## Cs3Au2Br7 (space group No. 139)
r²SCAN+rVV10 results
Cs 5p electron count per atom (filled states): 6.0
barycentre of the filled part of the Cs 5p band referenced to the Fermi energy: -7.79 eV
Au 5d electron count per atom (filled states): 9.5
barycentre of the filled part of the Au 5d band referenced to the Fermi energy: -3.77 eV
Br 4p electron count per atom (filled states): 5.5
barycentre of the filled part of the Br 4p band referenced to the Fermi energy: -2.58 eV

## LaY3Co2 (space group No. 12)
r²SCAN results
formation enthalpy: -0.02 eV atom⁻¹

## HfNbO4 (space group No. 65)
r²SCAN results
hole mass parallel to the c-axis: 0.68 m0
effective mass of holes in the b direction: 6.5 m0
a-axis hole effective mass: 13 m0

## cesium tetrabromomercurate (space group No. 14)
r²SCAN+rVV10 results
shortest Hg–Br distance: 2.60 Å
shortest Cs–Br distance: 3.55 Å